Simulation summary

Task: estimate the PBEsol result for Cr(i) in cubic gallium arsenide (charge +1, 5 unpaired electrons).
Answer: isotropic on-site force constant of Cr 4.1 eV/Å²